Calculated properties

1. a C dangling bond (backed by three Si, a C adatom over a second-layer C) with added SH near the interface of SiO2 on the polar faces of 4H-SiC, 0.4 Å into the amorphous SiO2 from interface 1, the Si face, (0001), of 4H-SiC against SiO2: hybrid DFT (HSE06) (remark: one site in one model; a lower structure may be missing; the passivant also bonds to other atoms; the defect moves or rebonds away from this site; this method missed its lab check) E(+2/+1) − EV in terms of the 4H-SiC valence band edge 0.81 eV